Simulation summary

At the ωB97X-D3(BJ) level, the transition state of the gas-phase abstraction Cu(P(CH3)3)(acac) + H → Cu(CH3C(O)CHC(CH2)O)(P(CH3)3) + H2 (doublet path; acac: acetylacetonate) shows a magnitude of the imaginary frequency of 1462 cm-1, a total Hirshfeld charge on the first reactant's atoms of 0.02 e and a net spin population on the first reactant's atoms of 0.55. According to rev-vdW-DF2, the transition state for diffusion of H into the Si-terminated TaSi2(10-12) surface (the most weakly bound atom of an adsorbed layer of 9.8 H atoms/nm² (10 per cell), with the others left on the surface, between its most stable site on the surface and that up to 2.15 Å deep) has a vibrational frequency of H in the fixed host (lower of two modes across the path) of 940 cm⁻¹ and a vibrational frequency of H in the fixed host (higher of two modes across the path) of 1649 cm⁻¹. According to HSE06-D3(BJ)//r2SCAN+rVV10 with a ωB97M-V cluster correction, the reaction O-SiHMe2* + H2O → O-SiMe2(OH)* + H2 (co-reactant's ligand exchange; following O-H* + SiH2Me2 → O-SiHMe2* + H2; the grafted Si is bonded to one O of the surface) on α-cristobalite SiO2(101) with 4.9 single silanols per nm² (1.63 nm² cell) (remark: not checked against measurements) has an adsorption energy before reaction (negative if bound) of -0.64 eV, a reaction energy (from the separated reactants to the separated products) of -1.37 eV, a reaction energy (from the separated reactants to the adsorbed products, before desorption) of -1.45 eV and a desorption energy of the gaseous product of 0.08 eV. At the r2SCAN on r2SCAN+rVV10 geometries level, the reaction Si-F + H2S → Si-SH + HF of one molecule with one Si-F bond in Si36F8O68 model of FSG (SiOF) containing 7 atom % F (at one 1.58 Å bond picked as typical, with the attacked Si bonded to F at 1.58, O at 1.60, O at 1.60 and O at 1.62 Å, and the leaving F to 1 Si) (remark: not checked against measurements; the glass is a bond-switching model) shows an energy of the molecule beside the bond before it reacts (relative to the free gas and the empty glass) of -0.22 eV. At the GGA-PBEsol level, V_WV_Si in tungsten disilicide (space group I4/mmm) (remark: the same calculation in r2SCAN missed its lab check on diffusion in compounds; may not be converged with the cell's size) shows an effective formation energy (stoichiometric crystal at 300 °C) of 3.64 eV. According to r²SCAN, an O atom (bonded to 2 In, 1 Ga and 1 Zn; 2.86 Å from the defect) at interstitial H (charge -1; as H on metal; nearest metals In at 1.8 Å, In at 2.1 Å, In at 2.8 Å, Ga at 3.1 Å and In at 3.2 Å) in non-crystalline In–Ga–Zn oxide with [In]:[Ga]:[Zn] = 2:1:1 (remark: such values missed their lab check; a learned potential made the glass; usually not the lowest form at this charge) has a quadrupole coupling C_Q of ¹⁷O of -3.32 MHz and a field-gradient asymmetry η of 0.49. At the RPBE//r2SCAN+rVV10 level, the ligand transfer F* + AlCl(CH3)2 → Cl* + AlF(CH3)2, which hands Cl to a top Hf atom (originally bonded to 6 F; already with 1 Cl in place of as many F) on HfF4(100) (1.52 nm² cell) (remark: r2SCAN+rVV10 missed its lab check on barriers; a higher saddle may lie on the way; a lower path may exist; the saddle may be that of another motion) shows an activation barrier (from the adsorbed state) of 0.60 eV, a transition-state energy (relative to the separated reactants) of 0.20 eV, a reverse barrier (from the adsorbed products) of 0.12 eV and an overall barrier (largest rise from any state to a later one, desorption included) of 1.14 eV. According to HSE, a Si vacancy near the SiO2/4H-SiC interface on the polar faces (model 3) (5.8 Å into the 4H-SiC from interface 1, the Si face, (0001), of 4H-SiC against SiO2, at a site bonded to 4 C) (remark: one site in one model; the defect moves or rebonds away from this site; this method missed its lab check) has an isotropic C-13 hyperfine coupling of the atom with the most spin (charge state 0) of 61.9 MHz. At the r²SCAN level, a boron-on-silicon substitution neighboring an oxygen antisite on the nitrogen site in sinoite (disilicon dinitride oxide) (in its lowest form at each charge) (remark: the pair may not be bound; not checked against measurements) shows a transition level above valence band (0/-2) of 5.07 eV, a pressure coefficient of the transition level's height above the valence band (0/-2) of 30 meV/GPa and a pressure coefficient of the transition level's depth below the conduction band (0/-2) of 37 meV/GPa. According to LAK on r2SCAN geometries, MgZnO2 (Pmc21) with Nb on 6.25% of the Mg sites (1.3×10²¹ cm⁻³) (ordered alloy, periodic array of neutral dopants, at the undoped r2SCAN lattice, no spin-orbit coupling) (remark: not checked against measurements) has a Fermi level above the conduction band edge (undoped host with as many electrons in jellium) of 1.086 eV. According to ωB97X-D3(BJ), the protonolysis reaction WOClI3(g) + HI(g) → WOI4(g) + HCl(g) has an activation entropy at 298 K and 1 bar (from separated reactants, singlet path) of -162.2 J/(mol K) and a zero-point contribution to the activation enthalpy (from separated reactants, singlet path) of -0.6 kJ/mol. At the r2SCAN on HSE06 geometries level, a hafnium-on-yttrium substitution neighboring a zirconium-on-yttrium substitution in cubic yttrium oxide (space group Ia-3) (charge +1, spin 1/2, on the Y site with 6 O at a mean 2.28 Å and the Y site with 6 O at a mean 2.28 Å, about C1 symmetry, nucleus: Zr with 6 O at 2.11 to 2.26 Å, part of the defect and with the most spin) (remark: not checked against measurements) shows a quadrupole coupling eQVzz/h of ⁹¹Zr of -27.4 MHz. At the PBEsol on HSE06 geometries level, Ca on Zr's site next to a vacancy of O in monoclinic ZrO2 (space group P21/c) (charge -1, spin 1/2, on the O site with 3 Zr at a mean 2.09 Å, about C1 symmetry, nucleus: Zr with 6 O at 2.05 to 2.27 Å, 3.48 Å from the atom with the most spin) (remark: not checked against measurements) shows a quadrupole coupling eQVzz/h of ⁹¹Zr of -44.7 MHz. According to ωB97X-D3(BJ), the transition state of the gas-phase protolysis GaHF2 + H2 → GaH2F + HF (singlet path) has a H-F distance (forming bond) of 1.18 Å and a H-F Mayer bond order (forming bond) of 0.40. At the RPBE on r2SCAN geometries level, vacancy-assisted hafnium migration in aluminum (space group Fm-3m) (on Al's site, paired with a vacancy of Al) (remark: not checked against measurements) shows a migration barrier (in all three dimensions) of 1.33 eV, a top of the highest hop in which the guest moves (above the lowest guest-vacancy pair) of 1.33 eV and a solute-vacancy binding energy (positive if they attract) of 0.09 eV. At the r2SCAN molecular dynamics level, one impact of a neutral 25 eV Ar atom on reconstructed β-Si3N4(0001) surface, free of adsorbates (incident along the normal, aimed at a point 0.1 Å from the highest Si atom, on a line that passes 0.10 Å from Si 0.6 Å below the top and 1.66 Å from N at the top, slab at 0 K, depths below the host's highest atom, negative above it) (remark: one trajectory, not a mean) shows a distance from the projectile to its nearest atom (at 56.2 fs) of 2.90 Å, a distance from the projectile to its nearest atom (at 75.4 fs) of 3.28 Å, a distance from the projectile to its nearest atom (at 95 fs) of 3.42 Å and a distance from the projectile to its nearest atom (at 114.5 fs) of 3.78 Å. At the r2SCAN+rVV10 level, the etch reaction ZrF4(s) + en(g) → ZrF4(en)(g) (en = ethylenediamine) of bulk ZrF4 (space group C2/c) shows an overall reaction energy per atom removed of 0.69 eV. At the r2SCAN with half a core hole level, an O atom (of a hydroxyl; neighbours In at 2.29 Å (which has 6 O), In at 2.40 Å (6 O), In at 2.44 Å (6 O); H at 0.981 Å; 0.98 Å from the defect) at interstitial H (charge +1; as a hydroxyl; nearest metals In at 2.5 Å, In at 2.7 Å, In at 2.9 Å, In at 3.2 Å and In at 3.3 Å) in amorphous indium-gallium oxide (3:1 In:Ga) (remark: such values missed their lab check; a learned potential made the glass) shows a shift of the onset of the O K-edge absorption (relative to the same atom without the defect) of 1.90 eV and a shift of the centroid of the O K-edge absorption (relative to the same atom without the defect) of 1.73 eV. According to r2SCAN+rVV10, the etch step (*Ge)SiH2(OH) + H2O(g) → *GeH + SiH2(OH)2(g) (H2O breaking the last Si-Ge back bond) on Ge(111), with one H on each top Ge atom (1.25 nm² cell) has a zero-point correction to the activation barrier (from the adsorbed state) of 0.01 eV, a zero-point correction to the transition-state energy (relative to the separated reactants) of 0.09 eV, a zero-point correction to the adsorption energy before reaction of 0.07 eV and a zero-point correction to the reaction energy (from the separated reactants to the separated products) of -0.01 eV. At the HSE06 on r2SCAN+rVV10 geometries level, Ba- and Ta-codoped o-ZrO2 (Pca2₁), Ba at 3.12% and Ta at 6.25% of the cation sublattice (stress-free, one quasi-random Zr29Ta2BaO64 cell, uniform polarization reversal with the polar and spacer layers swapping roles) shows a computed band gap (at the transition state) of 5.42 eV. According to RPBE on r2SCAN+rVV10 geometries, an MFM capacitor of tetragonal (P4mm) PbZr0.5Ti0.5O3 (001) with its TiN(001) top and bottom electrodes shorted (16 cation planes thick, ending in (Zr,Ti)O2 below and PbO above, ordered alloy, rock-salt TiN strained to fit the film, abrupt single-domain model, polarized away from the top interface) (remark: the same calculation in HSE06 missed its lab check; the electrode is strained by up to 5.5%; sensitive to spin; carriers spilled into the film in r2SCAN+rVV10, so barriers and fields reflect a pinned band edge, not the interface; electrons in the film probably pin an interface's barrier) has an electron barrier (interface that the polarization points away from) of 0.05 eV, an electron barrier (interface that the polarization points toward) of -0.27 eV, a hole barrier (interface that the polarization points away from) of 2.44 eV and a hole barrier (interface that the polarization points toward) of 2.76 eV. At the r²SCAN level, an O vacancy with added H near the interface of amorphous HfO2 on amorphous Al2O3 (1.9 Å into the amorphous Al2O3 from interface 1) (remark: one site in one model; a lower structure may be missing; not checked against measurements) shows a binding energy (positive if bound) relative to a free H atom (Fermi level at mid-gap of amorphous HfO2) of 2.72 eV. According to GGA-PBEsol, Mg/Hf co-doped rocksalt Al0.67Sc0.33N with 4.17% Mg and 4.17% Hf on the cation sites (stress-free, one quasi-random Al28Sc16Hf2Mg2N48 cell) (remark: not checked against measurements) has a lattice constant a of 4.246 Å. At the r2SCAN on HSE06 geometries level, La on Hf's site next to interstitial H in HfSiO4 (space group I41/amd) (charge +1, spin 1/2, about C1 symmetry, nucleus: Si with 4 O at 1.60 to 1.65 Å, 1.65 Å from the atom with the most spin) (remark: the defect's images may have set the spin's place) shows a net spin on the atom (in its Voronoi cell) of -0.009 electrons.